First-principles data

At the WC level, Heusler HoAu₂In shows a net magnetic moment μ of 0.89 μ_B/atom.
According to DFT (LDA), elpasolite Rb₂NaCrF₆ has a net magnetic moment μ of 0.30 μ_B/atom.
At the DFT-PBEsol level, the (100) surface of VCoPtPd in I-4m2 (7.5 Å film) (remark: doubtful) shows a net magnetic moment μ of 0.06 μ_B/atom.
At the DFT (LDA) level, a (001)-oriented MnNi₂ surface in I4₁/amd (16.2 Å thick layer) shows a net magnetic moment μ of 1.39 μ_B/atom.
According to DFT-HSE06, a (001)-oriented CoI₂O₆ surface in P2₁ (9.3 Å thick layer) has a net magnetic moment μ of 0.33 μ_B/atom.
At the DFT-r2SCAN level, Ti₃IrCo₂ in P3̄m1 shows a net magnetic moment μ of 0.44 μ_B/atom.
At the DFT-HSE06 level, the (001) surface of TlNiO3 in Pnma (5.2 Å film) shows a net magnetic moment μ of 0.20 μ_B/atom.
According to DFT-HSE06, Fe₂PtNi in R3̄m has a net magnetic moment μ of 1.84 μ_B/atom.